DFT results

Formula & Symmetry & Case & Theory & Result \\
\hline
alpha-CuInSe2 & - & Cd-on-In substitution (CdIn), with 12.5% cadmium & PBEsol & computed gap between filled and empty levels 0.000 eV \\
anti-rutile NTi2 & - & neutral N-site vacancy (VN), titanium-rich, 24 atoms/cell & SevenNet-0 (machine-learned potential) & formation energy 0.4 eV \\
AuCuF2O4 & #5 & isolated sheet, 2-layer-thick film & HSE06 & computed smallest direct gap 2.047 eV \\
BN & #187 & isolated sheet, 2-layer-thick film & LDA & cleavage energy 0.2 J/m² \\